Computed values

CsCoO<sub>2</sub> (P4/nmm, #129) | HISS (remark: not the ground state) | hole eff. mass (directional harmonic avg.): 1.399 m₀ | arithmetic mean of the Voigt and Reuss shear moduli: 18.02 GPa | E<sub>Hill</sub>: 44.80 GPa | C11: 85.91 GPa | C12: 70.64 GPa | C13: 17.72 GPa
Rb<sub>2</sub>PbZnF<sub>6</sub> (Fm-3m, #225) | r²SCAN | hole eff. mass (directional harmonic avg.): 0.861 m₀
Tl<sub>2</sub>AgRhH<sub>6</sub> (P-3m1, #164) | LAK | hole eff. mass (directional harmonic avg.): 1.266 m₀
BaCaZnP<sub>2</sub> (Cmc2<sub>1</sub>, #36) | r²SCAN | hole eff. mass (directional harmonic avg.): 0.360 m₀
Sr4AlGa3O10 (Fmm2) | TASK (remark: doubtful) | hole eff. mass (directional harmonic avg.): 1.449 m₀
Si<sub>2</sub>SeO<sub>3</sub> (C2, #5) | r²SCAN | hole eff. mass (directional harmonic avg.): 2.260 m₀ | maximum zone-centre vibrational frequency of the computational cell: 1072 1/cm
HfNiPb (F-43m) | GGA-PBEsol (remark: doubtful: the gap is so narrow that the bands may be inverted) | hole eff. mass (directional harmonic avg.): 0.461 m₀
ScAsO<sub>4</sub> (Cmmm, #65) | r²SCAN | hole eff. mass (directional harmonic avg.): 1.806 m₀